Computed values

| Crystal | Symmetry | Functional | Absorption threshold for vertical transitions at α = 1 μm⁻¹ [eV] | Calculated optical absorption onset relative to E_g [eV] | Absorption threshold for vertical transitions at α = 10 μm⁻¹ [eV] | α_dir(589 nm) [per μm] | Ideal PCE at 0.5 μm absorber thickness (direct transitions only) [%] |
|---|---|---|---|---|---|---|---|
| Rb2In2(Te4O10)(TeO3)2 | P-1 | r²SCAN shifted to the HSE06 gap | 4.44 | 0.13 | 4.93 | 0.00 | 0.0 |